| Compound | Symmetry | System | expt. | Functional | Result |
|---|---|---|---|---|---|
| Zr8NO2 | - | (10-10)-oriented film, with a thickness of about 12 Å, orientation given in the ordered crystal's own axes | - | PBEsol | lattice parameter a 5.029 angstrom; b 6.748 angstrom; mean nearest-neighbour distance 2.103 angstrom; out-of-plane distance between the outermost atoms 9.886 angstrom |
| Zn7S4Se3 | R3 | Br substituting for Se, 1 in 6 | - | r²SCAN | lattice parameter a 10.41 angstrom; cell parameter along the c axis 9.598 angstrom; average nearest-neighbor distance at the 4-coordinate dopant site 2.675 angstrom; volumetric strain based on volume per atom 2.868 % |
| In3SbTe2 (IST) | P-3m1, trigonal | - | - | r²SCAN | lattice parameter a 4.373 angstrom; cell parameter along the c axis 10.65 angstrom; ρ_calc 6.795 g/cc; mean nearest-neighbour distance 3.058 angstrom; closest atom–atom distance 3.014 angstrom |
| teepleite (Na2H4BO4Cl) | - | - | a = 7.26, c = 4.85 Å (teepleite) | r²SCAN | lattice parameter a 7.222 angstrom; cell parameter along the c axis 4.799 angstrom |
| Ge2Sb4SeTe7 | Pm, monoclinic | Pb-for-Sb substitution (site 3 of 4), 1 of 8 replaced | - | r2SCAN+rVV10 | lattice parameter a 7.288 angstrom; b 4.200 angstrom; cell parameter along the c axis 14.13 angstrom; average nearest-neighbor distance at the 6-coordinate dopant site 3.139 angstrom; volumetric strain based on volume per atom -0.366 % |
| Ga7As6Sb | Cm, monoclinic | Si-for-As substitution (site 1 of 3), 1 of 12 replaced | - | r²SCAN | lattice parameter a 7.025 angstrom; b 28.41 angstrom; cell parameter along the c axis 4.043 angstrom; average nearest-neighbor distance at the 4-coordinate dopant site 2.398 angstrom; volumetric strain based on volume per atom -0.283 % |
| Mn5Ga6 | Immm, orthorhombic | - | - | r²SCAN | lattice parameter a 4.156 angstrom; b 6.283 angstrom; cell parameter along the c axis 12.28 angstrom; ρ_calc 7.179 g/cc; mean nearest-neighbour distance 2.586 angstrom; closest atom–atom distance 2.555 angstrom |
| Al2TaNbO8 | Cm, monoclinic | N-for-O substitution (site 8 of 8), x_N = 12.5% | - | HSE06 | lattice parameter a 11.95 angstrom; b 3.828 angstrom; cell parameter along the c axis 6.538 angstrom; average nearest-neighbor distance at the 4-coordinate dopant site 2.036 angstrom; volumetric strain based on volume per atom 1.244 % |
| Zr4C3P | P63/mmc, hexagonal | Ti-for-Zr substitution (6-fold site), 1 of 24 replaced | - | r²SCAN | lattice parameter a 3.395 angstrom; cell parameter along the c axis 22.94 angstrom; average nearest-neighbor distance at the 6-coordinate dopant site 2.340 angstrom; volumetric strain based on volume per atom -0.793 % |
| Ag3CdBi8S15 | Cm | far pair | - | r²SCAN | lattice parameter a 13.29 angstrom; b 12.05 angstrom; cell parameter along the c axis 16.49 angstrom; shortest Cd···Cd pair distance d_min 5.725 angstrom |
| BeHgS2 | P-4m2, tetragonal | In-for-Hg substitution, 1 of 8 replaced | - | r²SCAN | lattice parameter a 3.702 angstrom; cell parameter along the c axis 5.740 angstrom; average nearest-neighbor distance at the 4-coordinate dopant site 2.502 angstrom; volumetric strain based on volume per atom 0.937 % |
| ScAgGa | P63/mmc | Ta substituting for Sc, 1 in 12 | - | r²SCAN | lattice parameter a 4.462 angstrom; cell parameter along the c axis 6.342 angstrom; average nearest-neighbor distance at the 14-coordinate dopant site 2.990 angstrom; volumetric strain based on volume per atom -1.082 % |